Cs3Ta2As4O12Cl [P21/m], Ge on As's site | derived from HSE06, and from the study of a defect (r2SCAN, against HSE06's band edges) | impurity acceptor level depth, measured from the closest band edge 2.10 eV